DFT results

Compound & Space group & Functional & Mean free path of electrons at 300 K [nm] \\
\hline
CaZn$_{2}$ & Imma & phonons alone in PBEsol, at 300 K & 7.8 \\
CeNi$_{4}$Ga & Cmmm & phonons alone in PBEsol, at 300 K & 4.6 \\
C15 TaV$_{2}$ & Fd-3m & phonons alone in PBEsol, at 300 K & 1.8 \\
YSn & Cmcm & phonons alone in PBEsol, at 300 K & 8.1 \\
KLiBi2 & P4/mmm & phonons alone in PBEsol, at 300 K & 5.2 \\
RbRhP & P4/nmm & phonons alone in PBEsol, at 300 K & 10.1 \\
RhPtBe$_{2}$ & Fm-3m & phonons alone in r²SCAN, at 300 K & 36.7 \\
SrGaN & P4/nmm & phonons alone in PBEsol, at 300 K & 10.5 \\
C15 LaAl$_{2}$ & - & phonons alone in PBEsol, at 300 K & 3.8 \\
LaZnAl$_{3}$ & I4mm & phonons alone in PBEsol, at 300 K & 11.2 \\
TiCo$_{2}$Be & Fm-3m & phonons alone in PBEsol, at 300 K & 41.1 \\
PtCd & P4/mmm & phonons alone in r²SCAN, at 300 K & 32.6 \\